Calculations on wurtzite-derived Zn3MoN4 with PBEsol with ACBN0's U's yield a theoretical E_g (ACBN0) of 2.85 eV.
With PBEsol with ACBN0's U's, we obtain for Li6MnCl8 (Fm-3m) a theoretical E_g (ACBN0) of 4.94 eV.
With PBEsol with ACBN0's U's, we obtain for cubic spinel ZnIn2O4 a theoretical E_g (ACBN0) of 3.74 eV.